First-principles data

r2SCAN ΔSCF on r2SCAN+rVV10 geometries run on amorphous InGaZnO4 with 6.9 OH groups/nm², surface O atom (bonded to H and Ga, and to In of the adsorbate; 0.8 Å above the adsorbate-free surface's top heavy atom) beside intact adsorbed InCp, areal coverage of 0.86 per square nanometer (remark: its lab check passed, but had no case like this; one small patch, and a learned potential made the glass; the surface is metastable, as it has a lower form; partly dissociated, with a bond stretched by over 18%) finished: O 1s BE (vs. E_vac of the adsorbate-free surface, one-point calibration to experiment) = 536.40 eV, ΔBE(O 1s) vs. the substrate peak = 1.86 eV, initial-state contribution to the O 1s core-level shift relative to the substrate peak = 0.69 eV, O 1s XPS shift due to final-state effects, measured from the substrate's own peak = 1.17 eV
PBEsol ΔSCF on r2SCAN+rVV10 geometries run on surface-hydroxylated m-HfO2(-111) (2.3 OH_t and 2.3 OH_br per nm²), surface O atom (bonded to 2 Hf; 0.7 Å below the adsorbate-free surface's top heavy atom) beside the adsorbed product of the step O-H* + (O)2Hf(C5H5)(NMe2)* → (O)3Hf(C5H5)* + HNMe2 (earlier: HfCp(NMe2)3 binds at O-H and loses NMe2 as HNMe2, then the grafted group loses NMe2 as HNMe2 to another O-H), areal coverage of 0.76 per square nanometer (remark: its lab check passed, but had no case like this; the product may have lower forms) finished: O 1s BE (vs. E_vac of the adsorbate-free surface, one-point calibration to experiment) = 534.36 eV, ΔBE(O 1s) vs. the substrate peak = -0.99 eV
PBEsol ΔSCF on r2SCAN+rVV10 geometries run on (101) face of alpha-cristobalite SiO2 carrying 4.9 hydroxyls per square nanometre as single silanols, surface O atom (bonded to Si, and to Hf of the adsorbate; level with the adsorbate-free surface's top heavy atom) beside the adsorbed product of the step O-Hf(MeCp)2(OMe)* + O3 → O-Hf(MeCp)(OMe)(MeCpO3)* (earlier: Hf(MeCp)2Me(OMe) binds at O-H and loses Me as CH4), areal coverage of 0.61 per square nanometer (remark: its lab check passed, but had no case like this; the product may have lower forms) finished: O 1s BE (vs. E_vac of the adsorbate-free surface, one-point calibration to experiment) = 536.72 eV, ΔBE(O 1s) vs. the substrate peak = -1.22 eV
RPBE ΔSCF on r2SCAN+rVV10 geometries run on Ir(111)-(2×2)-O (θ = 1/4, fcc sites), O atom (in C2F3O2; bonded to C, and to Ir of the surface; one of 2 alike) of reacted CF3COOH (split into C2F3O2 (on Ir) and H (on O)), areal coverage of 0.98 per square nanometer (remark: its lab check passed, but had no case like this; other products may be lower) finished: O 1s BE (vs. EF, one-point calibration to experiment) = 531.76 eV
r2SCAN ΔSCF on r2SCAN+rVV10 geometries run on Si(100)-p(2×2) (clean, buckled dimers), O atom (in C4H10AlO; bonded to C and Al, and to Si of the surface) of reacted AlMe2(OiPr) (split into C4H10AlO (on Si) and CH3 (on Si)), areal coverage of 0.85 per square nanometer (remark: its lab check passed, but had no case like this; other products may be lower) finished: O 1s BE (vs. E_vac of the adsorbate-free surface, one-point calibration to experiment) = 538.19 eV
r2SCAN ΔSCF on r2SCAN+rVV10 geometries run on amorphous Al2O3 with 7.2 OH groups/nm², surface O atom (bonded to H and 2 Al; donating an H bond to O; 2.5 Å below the adsorbate-free surface's top heavy atom) beside intact adsorbed HfF4, areal coverage of 0.90 per square nanometer (remark: its lab check passed, but had no case like this; one small patch, and a learned potential made the glass; the surface is metastable, as it has a lower form; a bond of the surface opens) finished: O 1s BE (vs. E_vac of the adsorbate-free surface, one-point calibration to experiment) = 538.10 eV, ΔBE(O 1s) vs. the substrate peak = 2.07 eV, initial-state contribution to the O 1s core-level shift relative to the substrate peak = 1.40 eV, O 1s XPS shift due to final-state effects, measured from the substrate's own peak = 0.67 eV
PBEsol ΔSCF on r2SCAN+rVV10 geometries run on clean NiAl(110) surface, O atom (in C5O5W; bonded to C; one of 4 alike) of reacted W(CO)6 (split into C5O5W (on Al and Ni) and CO (on Ni)), areal coverage of 1.08 per square nanometer (remark: its lab check passed, but had no case like this; other products may be lower) finished: O 1s BE (vs. EF, one-point calibration to experiment) = 532.44 eV
r2SCAN ΔSCF run on W(110)/a-HfO2/W(110) (+6.2 O/nm²), mean line of the regular O atoms 3 to 5.5 Å from the metal in the amorphous HfO2 in a stack (remark: one small model of the interface; the stack has a lower, rebuilt form; the oxide's binding energies are probably too high) finished: O 1s BE (vs. EF, calibrated to one measured line) = 531.19 eV
RPBE ΔSCF on r2SCAN+rVV10 geometries run on clean RuAl(110) surface, O atom (bonded to H and C, and to Ru of the surface) of intact adsorbed CF3COOH, areal coverage of 1.00 per square nanometer (remark: its lab check passed, but had no case like this) finished: O 1s BE (vs. EF, one-point calibration to experiment) = 533.35 eV